Computed values

compound; symmetry; method; result
trigonal NaPuSnCl6; No. 163; HSE06; calculated band gap 3.3 eV
rhombohedral BaAu12Ga6; No. 166; r2SCAN; "electrons per atom (filled shells, Ga 4p) 2.4; band centre from the Fermi level (filled shells, Ga 4p) -3.96 eV"